Computed values

We ran vdW-DF on TaNiCo$_{8}$Nb$_{2}$ (P3m1, trigonal) and found that its magnetic moment per atom is 0.1 μB per atom.
We ran PBEsol on Co$_{3}$Fe$_{4}$ (I4/mmm, tetragonal) (at p = 12 GPa) and found that its DOS near E$_{F}$ (about ±0.2 eV) is 0.785 states/eV per atom, its electron spin polarization in an energy window around E$_{F}$ is -56.35 % and its largest on-site spin moment is 2.616 Bohr magnetons.
When ZnTiLa$_{2}$Sb$_{2}$O$_{2}$ (P$\bar{4}$m2, tetragonal) is calculated with vdW-DF-cx, the DOS near E$_{F}$ (about ±0.2 eV) is 0.611 states/eV per atom.
We ran rev-vdW-DF2 on KCl$_{2}$ (C2/m, monoclinic) and found that its volume per atom is 31 A^3/atom.
In the lab, unstrained MoSi2 (I4/mmm) shows a refractive index of 4.732 (along c). We ran Hartree-Fock on hexagonal moly disilicide (-1.5% uniaxial deformation along [11$\bar{2}$0]) and found that its absorption edge at α = 10 μm⁻¹ is 6.429 eV, its power reflection coefficient at 589 nm is 28.84 %, its n at 589 nm is 3.320, its imaginary part of the refractive index at 589 nm is 0.000, its n at 193 nm is 4.830 and its imaginary part of the refractive index at 193 nm is 0.148.
We ran PBEsol on Au$_{5}$Mn (Amm2, orthorhombic) and found that its volume per atom is 17 A^3/atom.
In experiments on unstrained MoS2 (phase not stated), the Young's modulus is 270 GPa (ultrathin 2D layer). When molybdenum(IV) sulfide (R$\bar{3}$m, rhombohedral) (using the NbS$_{2}$ cell parameters) is calculated with rVV10, the DOS near E$_{F}$ (about ±0.2 eV) is 0.513 states/eV per atom, the average band velocity magnitude at E$_{F}$ is 2.887 10⁵ m/s, the shear modulus (VRH average) is 22.20 GPa, the polycrystalline Young's modulus (Hill) is 52.75 GPa, the elastic stiffness c11 is 112.0 GPa and the elastic stiffness c12 is -0.63 GPa.
We ran PBEsol on Pt$_{6}$NiFe (I4/mmm, tetragonal) and found that its magnetic moment per atom is 0.7 μB per atom.
When Bi$_{4}$Cd$_{5}$Sr (P$\bar{3}$m1, trigonal) (-0.5% uniaxial deformation along [11$\bar{2}$0]) is calculated with r2SCAN, the average strain perpendicular to the loading direction is 0.190 %.
We ran r2SCAN on AgPdHf (I4mm, tetragonal) and found that its a-axis lattice constant is 3.466 Å, its unit cell dimension c is 8.740 Å, its mass density is 12.43 g/cm3, its average nearest-neighbor distance is 2.806 Å, its shortest bond length from Pd to its first coordination sphere is 2.789 Å and its distance from palladium to the furthest atom in its first coordination sphere is 3.039 Å.
When Nb3WO6 (R3) is calculated with PET-OMAD-S (machine-learned potential) (remark: without LO-TO splitting), the highest optical phonon frequency at Γ is 648 cm^-1.
We ran PET-MAD-S 1.6+D3(BJ) (machine-learned potential) on Li$_{4}$Rb$_{3}$KTe$_{4}$ (I4mm, tetragonal) (-0.5% (001) biaxial strain) and found that its E(ε) − E(0) is 0.166 meV per atom and its avg. in-plane stress (+ = tension) is -0.178 GPa.
We ran r2SCAN on Co$_{2}$Zr$_{3}$Sc$_{2}$ (C2/m, monoclinic) (at p = 6 GPa) and found that its DOS near E$_{F}$ (about ±0.2 eV) is 1.027 states/eV per atom.
When B$_{5}$PAs$_{3}$Sb (R3m, rhombohedral) (+1% biaxial strain parallel to (0001), zero out-of-plane strain) is calculated with TASK, the conduction-band effective mass is 0.31 m_0.
When ordered ZrTe$_{0.5}$Se$_{0.5}$ (Amm2, orthorhombic) is calculated with r2SCAN, the calculated band gap is 0.0 eV.
We ran PET-OMat-S (machine-learned potential) on Co2Sb3 (R-3c) and found that its elastic stiffness c44 is 61.58 GPa, its isotropic Poisson ratio (VRH) is 0.307, its longitudinal sound speed in the polycrystalline material is 4.320 km s⁻¹, its transverse elastic wave velocity in the polycrystal is 2.281 km s⁻¹ and its θ$_{D}$^el is 282.1 K.
We ran PBEsol0+SOC on ScAsO3 (R3m) and found that its calculated band gap is 6.4 eV.
When InZnGeN$_{3}$ (Cc, monoclinic) is calculated with r2SCAN, the conduction-band effective mass is 0.14 m_0.
We ran rVV10 on Bi$_{2}$NiFeZr$_{4}$ (Pm, monoclinic) and found that its DOS near E$_{F}$ (about ±0.2 eV) is 0.843 states/eV per atom.
We ran GW (G0W0@PBEsol) on C$_{14}$H$_{6}$Br$_{2}$O$_{2}$ (P$\bar{1}$, triclinic) (at p = 4 GPa) and found that its calculated smallest direct gap is 2.417 eV.
When MgRb$_{2}$Br$_{2}$Cl$_{2}$ (I4/mmm, tetragonal) is calculated with HSE06, the calculated band gap is 5.5 eV.
When CaSe$_{2}$ (Pna2$_{1}$, orthorhombic) is calculated with mBJ, the hole effective mass (harmonic mean over directions) is 0.569 m_0.
When tricalcium divanadate (C2/m, monoclinic) is calculated with MACE-MPA-0 (machine-learned potential), the volume per atom is 14 A^3/atom.
We ran r2SCAN+D3(BJ) on TaZrSe$_{2}$Te$_{2}$ (P$\bar{3}$m1, trigonal) (at p = 1.5 GPa) and found that its a-axis lattice constant is 3.704 Å, its unit cell dimension c is 12.68 Å, its mass density is 7.554 g/cm3, its average nearest-neighbor distance is 2.729 Å, its shortest bond length from Ta to its first coordination sphere is 2.785 Å and its distance from tantalum to the furthest atom in its first coordination sphere is 2.785 Å.